First-principles data

rVV10 run on PdTe₂Br₆ (space group P1̄, #2), under an applied pressure of 8 GPa finished: mean atomic volume = 25.5 A^3/atom
GGA-PBEsol run on Sc2FeAl4Ge2 (space group I4/mmm) finished: mean atomic volume = 16.7 A^3/atom
LC-ωPBE run on Na₂Li₂SrP₂ (space group R3̄m, #166) finished: mean atomic volume = 20.3 A^3/atom
PET-MAD-S 1.6 (machine-learned potential) run on Ga₃Al₄P₆As (space group R3m, #160) finished: mean atomic volume = 20.7 A^3/atom
HSE06+D3 run on Si₂HCl₅ (space group P2₁/c, #14), +1.2% axial strain in the [001] direction finished: mean atomic volume = 28.8 A^3/atom
GGA-PBEsol run on LaZn₃Al (space group I4mm, #107) finished: mean atomic volume = 19.2 A^3/atom
PET-OMAD-S (machine-learned potential) run on Hf₂O₃ (space group C2/m, #12), -0.75% axial strain in the [010] direction finished: mean atomic volume = 12.5 A^3/atom
M06-SX run on LiTiRhSn (space group F4̄3m, #216) finished: mean atomic volume = 15.1 A^3/atom